DFT results

C₃₂H₃₄Cl₄O₆W₂ in #2
functional: r2SCAN+rVV10
conduction-band density-of-states effective mass: 9.8 m₀
effective density of states at the conduction band edge at 300 K: 7.7e+20 cm^-3
energy separation to the next conduction band: 0.18 eV
density of states effective mass of holes: 13 m₀
effective density of states at the valence band edge at 300 K: 1.1e+21 cm^-3
VB1–VB2 splitting: 0.07 eV

CsCuPuTe₃ (cesium copper plutonium telluride) in #63
functional: r2SCAN+rVV10
conduction-band density-of-states effective mass: 10 m₀
effective density of states at the conduction band edge at 300 K: 8e+20 cm^-3
energy distance to the next-lowest conduction band with the same spin orientation: 0.00 eV
hole effective mass: 1.9 m₀
density of states effective mass of holes: 4.1 m₀
effective density of states at the valence band edge at 300 K: 2e+20 cm^-3

BaCl₂F₈ in #82
functional: r2SCAN
conduction-band density-of-states effective mass: 8.2 m₀
effective density of states at the conduction band edge at 300 K: 5.9e+20 cm^-3
energy separation to the next conduction band: 0.00 eV
hole effective mass: 30 m₀
density of states effective mass of holes: 20 m₀
effective density of states at the valence band edge at 300 K: 2.2e+21 cm^-3

CsGaHfCl₆ (cesium gallium hafnium chloride) in #163
functional: r2SCAN+rVV10
conduction-band density-of-states effective mass: 21 m₀
effective density of states at the conduction band edge at 300 K: 2.4e+21 cm^-3
energy separation to the next conduction band: 0.00 eV
hole effective mass: 14 m₀
density of states effective mass of holes: 17 m₀
effective density of states at the valence band edge at 300 K: 1.8e+21 cm^-3

K-Na-Mg-Tl compound K₆Na₁₄MgTl₁₈ in #200
functional: r2SCAN
conduction-band density-of-states effective mass: 1.0 m₀
effective density of states at the conduction band edge at 300 K: 2.6e+19 cm^-3
energy separation to the next conduction band: 0.00 eV
hole effective mass: 0.56 m₀
density of states effective mass of holes: 1.6 m₀
effective density of states at the valence band edge at 300 K: 5e+19 cm^-3

YAlS₃ (yttrium aluminum sulfide) in #62
functional: r2SCAN
conduction-band density-of-states effective mass: 2.2 m₀
effective density of states at the conduction band edge at 300 K: 8.3e+19 cm^-3
energy separation to the next conduction band: 0.00 eV
hole effective mass: 0.89 m₀
density of states effective mass of holes: 1.0 m₀
effective density of states at the valence band edge at 300 K: 2.6e+19 cm^-3

Rb2SnTe2Se in P-1
functional: r2SCAN+rVV10
conduction-band density-of-states effective mass: 2.1 m₀
effective density of states at the conduction band edge at 300 K: 7.6e+19 cm^-3
energy separation to the next conduction band: 0.15 eV
hole effective mass: 3.0 m₀
density of states effective mass of holes: 5.1 m₀
effective density of states at the valence band edge at 300 K: 2.9e+20 cm^-3

Rb2KMn3Br9 in R-3m
functional: r2SCAN+U+rVV10
conduction-band density-of-states effective mass: 1.3 m₀
effective density of states at the conduction band edge at 300 K: 3.7e+19 cm^-3
energy distance to the next-lowest conduction band with the same spin orientation: 0.04 eV
hole effective mass: 3.6 m₀
density of states effective mass of holes: 8.1 m₀
effective density of states at the valence band edge at 300 K: 5.8e+20 cm^-3